DFT results

rhombohedral Mg2MnWO6 (space group R3, No. 146), neutral vacant oxygen site / r2SCAN / change of the net moment by a vacancy 0.00 μB
orthorhombic Pd6Si (space group Cmcm, No. 63) / r2SCAN / energy of formation -0.31 eV/atom